First-principles data

rev-vdW-DF2 predicts that the band of the antisymmetric N-H stretch of NH2 bonded to Si (the lower in wavenumber of 2 such; one mode per cell) at the reacting site after the step N-H* + MoO2Cl2 → N-MoO2Cl* + HCl on Si(100)-(2×1) with 0.5 ML NH$_{2}$ and 0.5 ML H (one of each on every dimer, NH$_{2}$ all on one side of the row) (cell area 1.2 nm²) (remark: not checked against measurements; the product may have lower forms) has an infrared intensity (per cell, field normal to the surface) of 1.6 km/mol.
DFT (PBEsol) gives the band of the Si-O stretch of OH bonded to Si (mixed with the motion of the slab's own bonds; the higher in wavenumber of 2 such; one mode per cell) at the reacting site after the step O-H* + SiMe2(NMe2)2 → O-SiMe(NMe2)2* + CH4 on hydroxylated (101) face of α-cristobalite SiO$_{2}$ with 4.9 OH nm⁻² present as single silanols (cell area 1.6 nm²) (remark: not checked against measurements; the product may have lower forms) an infrared intensity (per cell, field normal to the surface) of 27 km/mol.
DFT (PBEsol) predicts that the band of the symmetric Si-N stretch of NH bonded to two Si (mixed with the rock of CH3 bonded to Si; symmetric Si-C stretch of CH3 bonded to Si; one mode per cell) at the reacting site after the step N-H* + SiMe2(NMe2)2 → N-SiMe2(NMe2)* + HNMe2 on β-Si$_{3}$N$_{4}$(0001) surface terminated with 6.0 NH$_{2}$ and 6.0 NH per nm² (cell area 1.5 nm²) (remark: not checked against measurements; the product may have lower forms; less sure, as it couples to atoms that were held) has an infrared intensity (per cell, field normal to the surface) of 1.1 km/mol.